Calculated properties

When gaseous ZnClBr (name: bromochlorozinc) is calculated with binary-encounter-Bethe (BEB) theory on G0W0 levels//ωB97X-D3(BJ) (remark: this method missed its lab check), the maximum total electron ionization cross section σ_max is 10.2 Å².
We ran binary-encounter-Bethe (BEB) theory on G0W0 levels//ωB97X-D3(BJ) on gaseous MoH5 (name: molybdenum pentahydride) (remark: not checked against measurements) and found that its maximum total electron ionization cross section σ_max is 8.38 Å² and its E(σ_max) for electron-impact ionization is 64 eV.
When gaseous HfCl3(OSiH3) (name: trichloro(siloxo)hafnium) is calculated with binary-encounter-Bethe (BEB) theory on G0W0 levels//ωB97X-D3(BJ) (remark: not checked against measurements), the maximum total electron ionization cross section σ_max is 19.5 Å² and the E(σ_max) for electron-impact ionization is 71 eV.
When gaseous Zr(OEt) (name: ethoxozirconium) is calculated with binary-encounter-Bethe (BEB) theory on G0W0 levels//ωB97X-D3(BJ) (remark: not checked against measurements), the maximum total electron ionization cross section σ_max is 14.7 Å² and the E(σ_max) for electron-impact ionization is 62 eV.
When gaseous MoCl2(NCMe) (name: (acetonitrile)dichloromolybdenum) is calculated with binary-encounter-Bethe (BEB) theory on G0W0 levels//ωB97X-D3(BJ) (remark: not checked against measurements), the maximum total electron ionization cross section σ_max is 18.7 Å² and the E(σ_max) for electron-impact ionization is 72 eV.
We ran binary-encounter-Bethe (BEB) theory on Hartree-Fock orbitals with an ωB97M-V threshold on gaseous SnCl2(py) (name: dichloro(pyridine)tin) (remark: this method missed its lab check) and found that its maximum total electron ionization cross section σ_max is 21.8 Å².
When gaseous Ti(NMe2)3(OSiH3) (name: tris(dimethylamido)(siloxo)titanium) is calculated with binary-encounter-Bethe (BEB) theory on Hartree-Fock orbitals with an ωB97M-V threshold (remark: not checked against measurements), the maximum total electron ionization cross section σ_max is 32.0 Å² and the E(σ_max) for electron-impact ionization is 76 eV.
When gaseous FeH(CO)3 (name: tricarbonylhydridoiron) is calculated with binary-encounter-Bethe (BEB) theory on G0W0 levels//ωB97X-D3(BJ) (remark: not checked against measurements), the maximum total electron ionization cross section σ_max is 13.7 Å² and the E(σ_max) for electron-impact ionization is 96 eV.
When gaseous Mg(CF3)2 (name: bis(trifluoromethyl)magnesium) is calculated with binary-encounter-Bethe (BEB) theory on G0W0 levels//ωB97X-D3(BJ) (remark: this method missed its lab check), the maximum total electron ionization cross section σ_max is 12.6 Å².
We ran binary-encounter-Bethe (BEB) theory on G0W0 levels//ωB97X-D3(BJ) on gaseous CoCp(CO)(NH3) (name: ammine(carbonyl)(cyclopentadienyl)cobalt) (remark: not checked against measurements; a ground state's spin is unsure) and found that its maximum total electron ionization cross section σ_max is 23.5 Å² and its E(σ_max) for electron-impact ionization is 83 eV.
When gaseous BMe2(OiPr) (name: isopropoxydimethylborane) is calculated with binary-encounter-Bethe (BEB) theory on Hartree-Fock orbitals with an ωB97M-V threshold (remark: this method missed its lab check), the maximum total electron ionization cross section σ_max is 16.7 Å².
We ran binary-encounter-Bethe (BEB) theory on G0W0 levels//ωB97X-D3(BJ) on gaseous AlMe(AsH3) (name: (arsine)(methyl)aluminium) (remark: this method missed its lab check) and found that its maximum total electron ionization cross section σ_max is 13.3 Å².
We ran binary-encounter-Bethe (BEB) theory on Hartree-Fock orbitals with an ωB97M-V threshold on gaseous GaCl2(NiPr2) (name: dichloro(diisopropylamido)gallium) (remark: this method missed its lab check) and found that its maximum total electron ionization cross section σ_max is 25.8 Å².
We ran binary-encounter-Bethe (BEB) theory on G0W0 levels//ωB97X-D3(BJ) on gaseous SeH(NHtBu) (name: (tert-butylamido)hydridoselenium) (remark: this method missed its lab check) and found that its maximum total electron ionization cross section σ_max is 19.0 Å².
When gaseous SeHI (name: hydridoiodoselenium) is calculated with binary-encounter-Bethe (BEB) theory on Hartree-Fock orbitals with an ωB97M-V threshold (remark: this method missed its lab check), the maximum total electron ionization cross section σ_max is 9.93 Å².
We ran binary-encounter-Bethe (BEB) theory on G0W0 levels//ωB97X-D3(BJ) on gaseous Ta(NtBu)F (name: (tert-butylimido)fluorotantalum) (remark: not checked against measurements; spin-contaminated) and found that its maximum total electron ionization cross section σ_max is 20.5 Å² and its E(σ_max) for electron-impact ionization is 72 eV.
We ran binary-encounter-Bethe (BEB) theory on G0W0 levels//ωB97X-D3(BJ) on gaseous ZrFCl (name: chlorofluorozirconium) (remark: not checked against measurements) and found that its maximum total electron ionization cross section σ_max is 9.93 Å² and its E(σ_max) for electron-impact ionization is 71 eV.
When gaseous Ge(Me-amd)2 (name: bis(N,N'-dimethylacetamidinato)germanium) is calculated with binary-encounter-Bethe (BEB) theory on G0W0 levels//ωB97X-D3(BJ) (remark: this method missed its lab check), the maximum total electron ionization cross section σ_max is 37.0 Å².
We ran binary-encounter-Bethe (BEB) theory on G0W0 levels//ωB97X-D3(BJ) on gaseous GaH3(py) (name: trihydrido(pyridine)gallium) (remark: this method missed its lab check) and found that its maximum total electron ionization cross section σ_max is 17.3 Å².
We ran binary-encounter-Bethe (BEB) theory on Hartree-Fock orbitals with an ωB97M-V threshold on gaseous NiCl2(tmeda) (name: dichloro(tetramethylethylenediamine)nickel) (remark: not checked against measurements) and found that its maximum total electron ionization cross section σ_max is 27.9 Å² and its E(σ_max) for electron-impact ionization is 79 eV.
When gaseous SiF4(PMe3) (name: tetrafluoro(trimethylphosphine)silicon) is calculated with binary-encounter-Bethe (BEB) theory on Hartree-Fock orbitals with an ωB97M-V threshold (remark: this method missed its lab check), the maximum total electron ionization cross section σ_max is 16.4 Å².
We ran binary-encounter-Bethe (BEB) theory on Hartree-Fock orbitals with an ωB97M-V threshold on gaseous AlMeI2 (name: diiodo(methyl)aluminium) (remark: this method missed its lab check) and found that its maximum total electron ionization cross section σ_max is 16.1 Å².
We ran binary-encounter-Bethe (BEB) theory on G0W0 levels//ωB97X-D3(BJ) on gaseous Se(tBu)2 (name: bis(tert-butyl)selenium) (remark: this method missed its lab check) and found that its maximum total electron ionization cross section σ_max is 28.7 Å².
When gaseous PtCl2(cod) (name: dichloro(1,5-cyclooctadiene)platinum) is calculated with binary-encounter-Bethe (BEB) theory on G0W0 levels//ωB97X-D3(BJ) (remark: not checked against measurements), the maximum total electron ionization cross section σ_max is 34.8 Å² and the E(σ_max) for electron-impact ionization is 71 eV.
We ran binary-encounter-Bethe (BEB) theory on G0W0 levels//ωB97X-D3(BJ) on gaseous LaCl3 (name: lanthanum trichloride) (remark: not checked against measurements) and found that its maximum total electron ionization cross section σ_max is 15.9 Å² and its E(σ_max) for electron-impact ionization is 66 eV.
When gaseous P2 (name: diphosphorus) is calculated with binary-encounter-Bethe (BEB) theory on Hartree-Fock orbitals with an ωB97M-V threshold (remark: this method missed its lab check), the maximum total electron ionization cross section σ_max is 7.46 Å².
When gaseous ClO3F (name: fluorotrioxochlorine) is calculated with binary-encounter-Bethe (BEB) theory on G0W0 levels//ωB97X-D3(BJ) (remark: this method missed its lab check), the maximum total electron ionization cross section σ_max is 7.56 Å².
When gaseous AlCpCl (name: chloro(cyclopentadienyl)aluminium) is calculated with binary-encounter-Bethe (BEB) theory on Hartree-Fock orbitals with an ωB97M-V threshold (remark: this method missed its lab check), the maximum total electron ionization cross section σ_max is 16.7 Å².
We ran binary-encounter-Bethe (BEB) theory on G0W0 levels//ωB97X-D3(BJ) on gaseous GaOF (name: fluorooxogallium) (remark: this method missed its lab check) and found that its maximum total electron ionization cross section σ_max is 5.89 Å².